- lanthanum indium selenide (La3InSe6) [Cmc21, orthorhombic]: r2SCAN+rVV10 shear modulus of elasticity 21.5 GPa, tensile modulus 56.6 GPa, Poisson's coefficient ν 0.32, D_calc 5.56 g/cm^3, modulus of hydrostatic compression 51.5 GPa, universal anisotropy 0.27